Calculated properties

| Formula | Symmetry | System | Method | Remark | Result |
|---|---|---|---|---|---|
| orthorhombic LaYO3 | - | native O interstitial, under the most favorable growth conditions for the defect | r2SCAN with HSE06 band edges | further charges may be stable | formation energy with Fermi level at valence band top (charge 0) 1.61 eV; formation energy with Fermi level at valence band top (charge -1) 4.04 eV; formation energy with Fermi level at valence band top (charge -2) 5.98 eV |
| ZrCuSi2 | P4/nmm | neutral Zr vacancy, Zr-rich | DFT-r2SCAN | - | formation energy 5.0 eV |
| Nb3Cr3N | Fd-3m | dilute Al solute | DFT-r2SCAN | it replaces Cr; with a chemical potential of 0.0 eV for the replaced atom | heat of solution from its element -1.10 eV |
| La0.375Bi0.625VO4 | I41/amd | random alloy | DFT-r2SCAN | - | mixing energy 3.1 meV/atom; interaction parameter 0.079 eV per shared site; density 5.62 g/cm³; volume above Vegard's law 0.1 % |